First-principles data

Crystal; System; Functional; Remark; Result
gaseous carbon tetrachloride (CCl4); C atom (bonded to 4 Cl), isolated molecule; r2SCAN ΔSCF on r2SCAN+rVV10 geometries; -; "core-level C 1s binding energy (from the vacuum level, calibrated to one measured line) 296.69 eV; core-level C 1s binding-energy shift (relative to C bonded to 4 H in gaseous CH4) 5.85 eV; initial-state part of the C 1s shift (relative to C bonded to 4 H in gaseous CH4) 7.43 eV; final-state (screening) part of the C 1s shift (relative to C bonded to 4 H in gaseous CH4) -1.58 eV"
slab model of the tetragonal HfO2 (110) surface (P42/nmc, free-standing, 8 cation layers); Miller indices referred to a 3.6 × 3.6 × 5.2 Å cell, 2 H2O adsorbed per 26 Å² surface cell on each side; r2SCAN on r2SCAN+rVV10 geometries; "not checked against measurements; it may have no barrier to the lower form; only metastable"; energy relative to the bulk monoclinic (P21/c) phase and free H2O at 0 K 89.5 meV per cation